Calculated properties

TiAl (space group P4/mmm), L10 structure, in tension along [110], other stresses relaxed
functional: r2SCAN meta-GGA
remark: past the first instability in r2SCAN
shortest Ti–Ti bond length at peak stress among bonds present in the unstrained crystal: 2.78 Å
maximum Ti-Ti distance at maximum stress among pairs that are neighbors at zero strain: 3.20 Å
shortest Al–Al bond length at peak stress among bonds present in the unstrained crystal: 2.78 Å
maximum Al-Al distance at maximum stress among pairs that are neighbors at zero strain: 3.20 Å
shortest interatomic distance d(Ti–Al) at the highest stress for pairs that were neighbours before straining: 2.83 Å
longest Ti-Al distance at maximum stress among pairs that are neighbours in the undeformed lattice: 2.83 Å